PBE0-D3(BJ)/SMD//B3LYP-D4 run on Cl2 + GeH2(SiH3)2 reaction yielding SiH3Cl + GeH2Cl(SiH3) in water, undissociated molecules at 1 mol/L in pure water, no explicit solvent (remark: checked against only a few measurements) finished: Gibbs energy of reaction at 25 °C = -316.2 kJ/mol
LC-ωPBE-D3(BJ)/SMD//B3LYP-D4 run on transformation of As(OH)2(OAs(OH)2) into AsF(OH)2 and As(OH)3 by reaction with HF under aqueous conditions, undissociated molecules at 1 mol/L in pure water, no explicit solvent (remark: checked against only a few measurements; the continuum hydrates HF too weakly) finished: Gibbs energy of reaction at 25 °C = -38.8 kJ/mol
LC-ωPBE-D3(BJ)/SMD//B3LYP-D4 run on the aqueous reaction H2O + GeH(OH)(SiH3)2 → H2 + Ge(OH)2(SiH3)2, undissociated molecules at 1 mol/L in pure water, no explicit solvent (remark: checked against only a few measurements) finished: Gibbs energy of reaction at 25 °C = -10.8 kJ/mol
LC-ωPBE-D3(BJ)/SMD//B3LYP-D4 run on SiH2(CH3)(SiH2OH) + HF reaction yielding SiH3(CH3) + SiH2F(OH) in water, undissociated molecules at 1 mol/L in pure water, no explicit solvent (remark: checked against only a few measurements; the continuum hydrates HF too weakly) finished: Gibbs energy of reaction at 25 °C = -140.4 kJ/mol
r²SCAN-D4/SMD//B3LYP-D4 run on the aqueous reaction H2O + [BF2(OH)(OSiH3)]⁻ → [BF2(OH)2]⁻ + SiH3(OH), undissociated molecules at 1 mol/L in pure water, no explicit solvent (remark: checked against only a few measurements) finished: Gibbs energy of reaction at 25 °C = 6.3 kJ/mol
ωB97M-V/SMD//B3LYP-D4 run on Br2 + InCl2(SbH2)(H2O) reaction yielding SbH2Br + InBrCl2(H2O) in water, undissociated molecules at 1 mol/L in pure water, no explicit solvent (remark: checked against only a few measurements) finished: Gibbs energy of reaction at 25 °C = -216.4 kJ/mol, electronic energy of reaction = -216.3 kJ/mol
DLPNO-CCSD(T)/CBS//B3LYP-D4 plus ωB97M-V/SMD solvation run on H2O + Si(OH)2(NHSiH3)2 reaction yielding SiH3(NH2) + Si(OH)3(NHSiH3) in water, undissociated molecules at 1 mol/L in pure water, no explicit solvent (remark: checked against only a few measurements) finished: Gibbs energy of reaction at 25 °C = -35.3 kJ/mol
PBE0-D3(BJ)/SMD//B3LYP-D4 run on the aqueous reaction H2O2 + SiH(OH)(GeH3)2 → H2O + Si(OH)2(GeH3)2, undissociated molecules at 1 mol/L in pure water, no explicit solvent (remark: checked against only a few measurements) finished: Gibbs energy of reaction at 25 °C = -425.4 kJ/mol
ωB97M-V/C-PCM//B3LYP-D4 run on aqueous reaction HF + C6H15FSi4 (SMILES F[Si]12C[SiH]3C[SiH](C[SiH](C3)C1)C2) → C6H16F2Si4 (SMILES C[SiH]1C[SiH]2C[SiH](C1)C[Si](F)(F)C2), undissociated molecules at 1 mol/L in pure water, no explicit solvent (remark: checked against only a few measurements) finished: Gibbs energy of reaction at 25 °C = -96.0 kJ/mol
DLPNO-CCSD(T)/CBS//B3LYP-D4 plus ωB97M-V/SMD solvation run on the aqueous reaction HBr + GaCl2(AsH2)(H2O) → AsH3 + GaBrCl2(H2O), undissociated molecules at 1 mol/L in pure water, no explicit solvent (remark: checked against only a few measurements) finished: Gibbs energy of reaction at 25 °C = -58.2 kJ/mol
DLPNO-CCSD(T)/CBS//B3LYP-D4 plus ωB97M-V/SMD solvation run on aqueous reaction H3PO4 + H4O6Si2 (SMILES O[Si]1(O)O[Si](O)(O)O1) → Si(OH)2(OSi(OH)3)(OP(O)(OH)2), undissociated molecules at 1 mol/L in pure water, no explicit solvent (remark: checked against only a few measurements) finished: Gibbs energy of reaction at 25 °C = -82.4 kJ/mol
ωB97M-V/SMD//B3LYP-D4 run on transformation of Sn(OH)3(OSn(OH)3) into SnF(OH)3 and Sn(OH)4 by reaction with HF under aqueous conditions, undissociated molecules at 1 mol/L in pure water, no explicit solvent (remark: checked against only a few measurements; the continuum hydrates HF too weakly) finished: Gibbs energy of reaction at 25 °C = -36.4 kJ/mol, electronic energy of reaction = -13.9 kJ/mol
ωB97M-V/SMD//B3LYP-D4 run on Si(NH2)3(NHSiH3) + H2O reaction yielding NH3 + Si(OH)(NH2)2(NHSiH3) in water, undissociated molecules at 1 mol/L in pure water, no explicit solvent (remark: checked against only a few measurements) finished: Gibbs energy of reaction at 25 °C = -50.9 kJ/mol, electronic energy of reaction = -39.9 kJ/mol
LC-ωPBE-D3(BJ)/SMD//B3LYP-D4 run on the aqueous reaction H3PO4 + SiH(OH)(SiH3)2 → H2O + P(O)(OH)2(OSiH(SiH3)2), undissociated molecules at 1 mol/L in pure water, no explicit solvent (remark: checked against only a few measurements) finished: Gibbs energy of reaction at 25 °C = -1.8 kJ/mol
DLPNO-CCSD(T)/CBS//B3LYP-D4 plus ωB97M-V/SMD solvation run on the aqueous reaction CH3COOH + Si(OH)(OSiH3)3 → Si(OH)(OSiH3)2(OC(O)(CH3)) + SiH3(OH), undissociated molecules at 1 mol/L in pure water, no explicit solvent (remark: checked against only a few measurements) finished: Gibbs energy of reaction at 25 °C = 27.7 kJ/mol
PBE0-D3(BJ)/SMD//B3LYP-D4 run on Br2 + Ga(OH)2(AsH2)(H2O) reaction yielding AsH2Br + GaBr(OH)2(H2O) in water, undissociated molecules at 1 mol/L in pure water, no explicit solvent (remark: checked against only a few measurements) finished: Gibbs energy of reaction at 25 °C = -214.9 kJ/mol
r²SCAN-D4/SMD//B3LYP-D4 run on H2O2 + Ge(OH)(GeH3)3 reaction yielding H2O + Ge(OOH)(GeH3)3 in water, undissociated molecules at 1 mol/L in pure water, no explicit solvent (remark: checked against only a few measurements) finished: Gibbs energy of reaction at 25 °C = -0.6 kJ/mol
ωB97M-V/SMD//B3LYP-D4 run on aqueous reaction CH3C(O)OOH + H13FSi9 (SMILES F[Si]12[SiH2][SiH]3[SiH2][SiH]([SiH2][SiH]1[SiH2]3)[SiH2]2) → CH3COOH + H13FOSi9 (SMILES F[Si]12O[SiH2][SiH]3[SiH2][SiH]([SiH2][SiH]1[SiH2]3)[SiH2]2), undissociated molecules at 1 mol/L in pure water, no explicit solvent (remark: checked against only a few measurements) finished: Gibbs energy of reaction at 25 °C = -511.3 kJ/mol, electronic energy of reaction = -519.3 kJ/mol
ωB97M-V/SMD//B3LYP-D4 run on the aqueous reaction H2O + SiF(OH)2(OSiF3) → SiF3(OH) + SiF(OH)3, undissociated molecules at 1 mol/L in pure water, no explicit solvent (remark: checked against only a few measurements) finished: Gibbs energy of reaction at 25 °C = -4.3 kJ/mol, electronic energy of reaction = 13.5 kJ/mol
ωB97M-V/SMD//B3LYP-D4 run on aqueous exchange reaction with reactants H2SO4 + Si(OH)3(OSi(OH)3) and products Si(OH)3(OS(O)2(OH)) + Si(OH)4, undissociated molecules at 1 mol/L in pure water, no explicit solvent (remark: checked against only a few measurements) finished: Gibbs energy of reaction at 25 °C = 14.4 kJ/mol, electronic energy of reaction = 15.1 kJ/mol
DLPNO-CCSD(T)/CBS//B3LYP-D4 plus ωB97M-V/SMD solvation run on H2O + Ga(OH)2(SbH2)(H2O) reaction yielding Ga(OH)3(H2O) + SbH3 in water, undissociated molecules at 1 mol/L in pure water, no explicit solvent (remark: checked against only a few measurements) finished: Gibbs energy of reaction at 25 °C = 2.2 kJ/mol
r²SCAN-D4/SMD//B3LYP-D4 run on H2O2 + SiH(SiH3)(OSiH3)2 reaction yielding H2O + SiH(OSiH3)3 in water, undissociated molecules at 1 mol/L in pure water, no explicit solvent (remark: checked against only a few measurements) finished: Gibbs energy of reaction at 25 °C = -540.8 kJ/mol
DLPNO-CCSD(T)/CBS//B3LYP-D4 plus ωB97M-V/SMD solvation run on reaction H3PO4 + GaCl2(PH2)(H2O) → P(O)(OH)2(OGaCl2(H2O)) + PH3 in aqueous solution, undissociated molecules at 1 mol/L in pure water, no explicit solvent (remark: checked against only a few measurements) finished: Gibbs energy of reaction at 25 °C = -38.2 kJ/mol
PBE0-D3(BJ)/SMD//B3LYP-D4 run on the aqueous reaction HF + GeF(OH)2(OSiH3) → SiH3(OH) + GeF2(OH)2, undissociated molecules at 1 mol/L in pure water, no explicit solvent (remark: checked against only a few measurements; the continuum hydrates HF too weakly) finished: Gibbs energy of reaction at 25 °C = -16.2 kJ/mol
ωB97M-V/C-PCM//B3LYP-D4 run on the aqueous reaction C6H18O3Si3 (SMILES C[Si]1(C)O[Si](C)(C)O[Si](C)(C)O1) + H2O → Si(OH)(CH3)2(OSi(CH3)2(OSi(OH)(CH3)2)), undissociated molecules at 1 mol/L in pure water, no explicit solvent (remark: checked against only a few measurements) finished: Gibbs energy of reaction at 25 °C = 18.9 kJ/mol
ωB97M-V/C-PCM//B3LYP-D4 run on aqueous reaction H2O2 + H16Si10 (SMILES [SiH2]1[SiH]2[SiH2][SiH]3[SiH2][SiH]1[SiH2][SiH]([SiH2]2)[SiH2]3) → H2O + H16OSi10 (SMILES O[Si]12[SiH2][SiH]3[SiH2][SiH]([SiH2][SiH]([SiH2]3)[SiH2]1)[SiH2]2), undissociated molecules at 1 mol/L in pure water, no explicit solvent (remark: checked against only a few measurements) finished: Gibbs energy of reaction at 25 °C = -392.3 kJ/mol
PBE0-D3(BJ)/SMD//B3LYP-D4 run on reaction HCl + In(OH)2(NHInF(OH)(H2O))(H2O) → In(OH)2(NH2)(H2O) + InFCl(OH)(H2O) in water, undissociated molecules at 1 mol/L in pure water, no explicit solvent (remark: checked against only a few measurements) finished: Gibbs energy of reaction at 25 °C = -75.7 kJ/mol
ωB97M-V/C-PCM//B3LYP-D4 run on the aqueous reaction Si(OH)3(NHCH3) + H3PO4 → CH3(NH2) + Si(OH)3(OP(O)(OH)2), undissociated molecules at 1 mol/L in pure water, no explicit solvent (remark: checked against only a few measurements) finished: Gibbs energy of reaction at 25 °C = -45.3 kJ/mol
LC-ωPBE-D3(BJ)/SMD//B3LYP-D4 run on the aqueous reaction SiF(NHSiH3)3 + H2O → SiH3(NH2) + SiF(OH)(NHSiH3)2, undissociated molecules at 1 mol/L in pure water, no explicit solvent (remark: checked against only a few measurements) finished: Gibbs energy of reaction at 25 °C = -27.7 kJ/mol
ωB97M-V/C-PCM//B3LYP-D4 run on reaction H2O + Y(OH)2(OHf(OH)3)(H2O) → Hf(OH)4 + Y(OH)3(H2O) in water, undissociated molecules at 1 mol/L in pure water, no explicit solvent (remark: checked against only a few measurements) finished: Gibbs energy of reaction at 25 °C = 16.4 kJ/mol
ωB97M-V/C-PCM//B3LYP-D4 run on reaction H2O2 + In(OH)2(OGa(OH)2(H2O))(H2O) → In(OH)2(OOH)(H2O) + Ga(OH)3(H2O) in water, undissociated molecules at 1 mol/L in pure water, no explicit solvent (remark: checked against only a few measurements) finished: Gibbs energy of reaction at 25 °C = 55.3 kJ/mol
LC-ωPBE-D3(BJ)/SMD//B3LYP-D4 run on reaction HCl + Sc(OH)2(NHSc(OH)2(H2O))(H2O) → Sc(OH)2(NH2)(H2O) + ScCl(OH)2(H2O) in water, undissociated molecules at 1 mol/L in pure water, no explicit solvent (remark: checked against only a few measurements) finished: Gibbs energy of reaction at 25 °C = -114.2 kJ/mol